Formula & System & Theory & Remark & Result \\
\hline
ferroelectric orthorhombic hafnia & Si on the Hf site next to Sc on the Hf site, charge -2, spin 1/2, about C1 symmetry, nucleus: O with 1 Si at 1.68 Å and 2 Hf at 2.17 to 2.22 Å, 1.68 Å from the atom with the most spin & PBEsol on HSE06 geometries & the electron may be partly the host's own; the sign means little, as η is near 1 & ¹⁷O quadrupolar coupling constant C$_{Q}$ 2.90 MHz \\
amorphous In-Zn oxide (In:Zn = 1:1) & O atom (bonded to 2 In and 2 Zn; 3.08 Å from the defect) at an O vacancy (charge 0; the missing O was bonded to 1 In and 3 Zn; nearest metals In at 1.9 Å, Zn at 2.0 Å, Zn at 2.3 Å, Zn at 2.4 Å and In at 2.9 Å) & r2SCAN & such values missed their lab check; a learned potential made the glass; it may ionize in a larger cell & ¹⁷O quadrupolar coupling constant C_Q 3.00 MHz; asymmetry parameter of the nuclear quadrupole interaction 0.79 \\